compound, symmetry, case, theory, volume per atom [Å³ per atom]
Ca3PbF8, "Cmmm, No. 65", +1.5% biaxial strain parallel to (001), PET-MAD-S 1.6 (machine-learned potential), 14.7